- ordered TiPtGe0.5Si0.5 (space group R3m, rhombohedral): DFT (r2SCAN) formation energy from the elements -1.02 eV/atom